tetragonal Nb4Ir5In (P4/mmm); DFT-r2SCAN; nearest neighbours (Nb–Ir): 2.75 Å; nearest neighbours (Ir–In): 2.85 Å
tetragonal ScZr2Mn (I4/mmm); DFT-r2SCAN; nearest neighbours (Sc–Mn): 3.10 Å; nearest neighbours (Zr–Zr): 3.10 Å
tetragonal Rb2FeSbF6 (I4/mmm); r2SCAN+U; nearest neighbours (Fe–F): 1.95 Å; nearest neighbours (Sb–F): 2.18 Å; nearest neighbours (Rb–F): 3.09 Å
monoclinic Ba6RhN2Cl3 (C2/m); r2SCAN+rVV10; nearest neighbours (Ba–N): 2.78 Å; nearest neighbours (Ba–Rh): 2.98 Å; nearest neighbours (Ba–Cl): 3.22 Å
monoclinic Pb3VBr2Cl6 (C2/m); r2SCAN+U+rVV10; nearest neighbours (V–Cl): 2.50 Å; nearest neighbours (Pb–Cl): 2.90 Å; nearest neighbours (Pb–Br): 2.97 Å
monoclinic La3CTe2 (C2/c); r2SCAN+rVV10; nearest neighbours (La–C): 2.49 Å; nearest neighbours (La–Te): 3.20 Å
monoclinic In6SnBi2 (C2/m); r2SCAN+rVV10; nearest neighbours (In–In): 3.05 Å; nearest neighbours (In–Bi): 3.10 Å; nearest neighbours (In–Sn): 3.14 Å
Pb2BiI (R-3m); r2SCAN+rVV10; nearest neighbours (Pb–Bi): 3.18 Å; nearest neighbours (Pb–I): 3.48 Å
AgTa2O6 (C2/m); DFT-r2SCAN; nearest neighbours (Ta–O): 1.80 Å; nearest neighbours (Ag–O): 2.10 Å
tetragonal LuNiOsSi2 (I-4m2); DFT-r2SCAN; nearest neighbours (Ni–Si): 2.34 Å; nearest neighbours (Os–Si): 2.34 Å; nearest neighbours (Lu–Si): 3.02 Å
KSc(C2O4)2·2H2O (P6222); r2SCAN+rVV10; nearest neighbours (H–O): 0.97 Å; nearest neighbours (C–O): 1.25 Å; nearest neighbours (Sc–O): 2.16 Å; nearest neighbours (K–O): 2.78 Å
monoclinic K3Gd(PO4)2 (P2_1/m); DFT-r2SCAN; nearest neighbours (P–O): 1.52 Å; nearest neighbours (Gd–O): 2.29 Å; nearest neighbours (K–O): 2.61 Å
triclinic C24H26CuO4 (P-1); r2SCAN+rVV10; nearest neighbours (H–C): 1.08 Å; nearest neighbours (C–O): 1.27 Å; nearest neighbours (C–C): 1.39 Å; nearest neighbours (Cu–O): 1.90 Å
tetragonal Cs2PtI2Cl4 (I4/mmm); r2SCAN+rVV10; nearest neighbours (Pt–Cl): 2.32 Å; nearest neighbours (I–I): 2.92 Å; nearest neighbours (Cs–Cl): 3.65 Å
URh5Zn2 (I4/mmm); DFT-r2SCAN; nearest neighbours (Rh–Zn): 2.60 Å; nearest neighbours (Rh–Rh): 2.77 Å; nearest neighbours (U–Rh): 2.77 Å
monoclinic Pb6BiSb2I3 (C2/m); r2SCAN+rVV10; nearest neighbours (Pb–Sb): 3.12 Å; nearest neighbours (Pb–Bi): 3.18 Å; nearest neighbours (Pb–I): 3.44 Å
trigonal BiInV2O8 (P-3m1); DFT-r2SCAN; nearest neighbours (V–O): 1.62 Å; nearest neighbours (In–O): 2.15 Å; nearest neighbours (Bi–O): 2.41 Å
tetragonal Ba6MgZn (I4/mmm); DFT-r2SCAN; nearest neighbours (Ba–Mg): 3.65 Å; nearest neighbours (Ba–Zn): 3.65 Å; nearest neighbours (Ba–Ba): 3.99 Å
Li6TcO6 (P-1); DFT-r2SCAN; nearest neighbours (Tc–O): 1.87 Å; nearest neighbours (Li–O): 1.89 Å
rhombohedral SrPt2Zn (R-3m); DFT-r2SCAN; nearest neighbours (Pt–Zn): 2.57 Å; nearest neighbours (Sr–Pt): 3.17 Å; nearest neighbours (Sr–Zn): 3.26 Å
monoclinic CH8BLiN2O (C2/c); r2SCAN+rVV10; nearest neighbours (N–H): 1.01 Å; nearest neighbours (B–H): 1.21 Å; nearest neighbours (C–O): 1.26 Å; nearest neighbours (Li–O): 1.91 Å
Cs4BrCl3 (Cmmm); r2SCAN+rVV10; nearest neighbours (Cs–Cl): 3.44 Å; nearest neighbours (Cs–Br): 3.56 Å
orthorhombic LaNbRh2Sb2 (Pmn2_1); DFT-r2SCAN; nearest neighbours (Nb–Rh): 2.43 Å; nearest neighbours (Rh–Sb): 2.63 Å; nearest neighbours (La–Rh): 2.93 Å
monoclinic Cs5H3At2 (C2/m); r2SCAN+rVV10; nearest neighbours (Cs–H): 3.01 Å; nearest neighbours (Cs–At): 3.87 Å
triclinic CuNi2Ge4O12 (P-1); r2SCAN+U; nearest neighbours (Ge–O): 1.73 Å; nearest neighbours (Cu–O): 1.84 Å; nearest neighbours (Ni–O): 1.99 Å
rhombohedral Sr2ScNi9 (R-3m); DFT-r2SCAN; nearest neighbours (Ni–Ni): 2.36 Å; nearest neighbours (Sc–Ni): 2.83 Å; nearest neighbours (Sr–Ni): 2.92 Å
orthorhombic BaAg2GaSn (Imm2); DFT-r2SCAN; nearest neighbours (Ag–Ga): 2.64 Å; nearest neighbours (Ga–Sn): 2.79 Å; nearest neighbours (Ba–Ag): 3.48 Å
cubic YScNiIr (F-43m); DFT-r2SCAN; nearest neighbours (Sc–Ni): 2.85 Å; nearest neighbours (Y–Ir): 2.85 Å; nearest neighbours (Y–Ni): 2.85 Å
tetragonal LaMn4Al8 (I4/mmm); DFT-r2SCAN; nearest neighbours (Mn–Mn): 2.57 Å; nearest neighbours (Mn–Al): 2.61 Å; nearest neighbours (La–Al): 3.13 Å
orthorhombic LuPd2Ge (Pnma); DFT-r2SCAN; nearest neighbours (Pd–Ge): 2.50 Å; nearest neighbours (Lu–Ge): 2.93 Å
monoclinic Rb2HgU3S8 (Cm); r2SCAN+rVV10; nearest neighbours (U–S): 2.59 Å; nearest neighbours (Hg–S): 2.97 Å; nearest neighbours (Rb–S): 3.25 Å
cubic Sc6Al2CN (Fm-3m); DFT-r2SCAN; nearest neighbours (Sc–N): 2.22 Å; nearest neighbours (Sc–C): 2.23 Å; nearest neighbours (Sc–Al): 3.15 Å